Calculated properties

1. the reaction AlCl3* → AlCl2* + Cl* on Al-terminated Al3Ta(110) precovered with 3.6 N(CH3)2 per nm², 1.4 nm² cell: optB88-vdW//rev-vdW-DF2 (remark: the same calculation in rev-vdW-DF2 missed its lab check on clean surfaces' barriers; no saddle, and the path may rise further) E_max(proposed path) − E(adsorbed reactant) 0.91 eV, maximum energy along the proposed reaction path, relative to the gas-phase reactant -0.90 eV
2. atomic I adsorbed on Ru(0001) precovered with 1.3 cod per nm², 1.59 nm² cell, cod: 1,5-cyclooctadiene: rev-vdW-DF2 (remark: this method missed its lab check on clean surfaces) ΔE_ads (negative for stable adsorption) -3.64 eV
3. gas-phase proton-transfer reaction WH2Br3 + H2 → WH3Br2 + HBr: ωB97M-V//ωB97X-D3(BJ) (remark: this method missed its lab check on activation energies; strong spin-orbit coupling is left out) activation enthalpy ΔH‡ at 298 K for the doublet pathway from isolated reactants 100.7 kJ mol⁻¹
4. non-crystalline Ga-Zn oxide of metal composition Ga:Zn = 1:1, Zn atom (with a share of the trapped electrons; neighbours O at 1.93, 2.00 and 2.12 Å; nearest metal Ga at 2.56 Å; 1.77 Å from the defect) at an O vacancy (charge 0; the missing O was bonded to 1 Ga and 2 Zn; nearest metals Ga at 1.5 Å, Zn at 1.8 Å, Zn at 2.1 Å, Ga at 2.8 Å and Ga at 3.3 Å): DFT-r2SCAN (remark: such values missed their lab check; a learned potential made the glass) ⁶⁷Zn C_Q 20.3 MHz, quadrupolar asymmetry 0.60
5. reaction Rh(CH2CHCHCH2)(Cp)* → Rh(cyclo[CCHCHCHCH])(CH2CHCHCH2)* + H* on Rh(100): RPBE//rev-vdW-DF2 (remark: this method puts whole depositions too far uphill; an adsorbate's ring lies on the surface, and has nearly left its metal) reaction energy E_rxn, non-interacting separate adsorbates -0.80 eV
6. polar orthorhombic (Pca21) Hf0.25Zr0.75O2 with Ga on 6.25% of the cation sites and compensating vacancies on 1.56% of the O sites, stress-free, one quasi-random Zr23Hf7Ga2O63 cell, single domain, axis 1 the long one and 3 along the polarization as counted from fluorite: DFT-r2SCAN (remark: not checked against measurements) piezoelectric coefficient d33 -0.9 pm/V, piezoelectric coefficient d31 -4.2 pm/V, piezoelectric coefficient d32 -3.2 pm/V, piezoelectric coefficient d15 -4.8 pm/V, piezoelectric coefficient d24 13.6 pm/V, effective thin-film piezoelectric constant d33,f, clamped in plane, along c -2.97 pm/V
7. 4H-SiC (P63mc), Mg on Si's site next to interstitial F, 4H polytype, charge +1, spin 1, on the quasi-cubic site of Si, about Cs symmetry, nucleus: Mg with 1 F at 1.78 Å, 4 C at 2.03 to 2.23 Å and 3 Si at 2.55 to 2.58 Å, part of the defect, 2.12 Å from the atom with the most spin: DD-PBE0 on HSE06 geometries ²⁵Mg quadrupolar coupling constant CQ 5.14 MHz, net spin within the atom's Voronoi cell 0.087 electrons
8. gaseous AlMe(OSiMe3), name: methyl(trimethylsiloxo)aluminium: binary-encounter-Bethe (BEB) theory on G0W0 levels//ωB97X-D3(BJ) (remark: not checked against measurements) total electron impact ionisation cross-section at 50 eV 20.5 Å², total electron impact ionisation cross-section at 70 eV 21.2 Å², total electron impact ionisation cross-section at 100 eV 20.3 Å², total electron impact ionisation cross-section at 200 eV 15.8 Å², total electron impact ionisation cross-section at 500 eV 9.07 Å², total electron impact ionisation cross-section at 1000 eV 5.45 Å²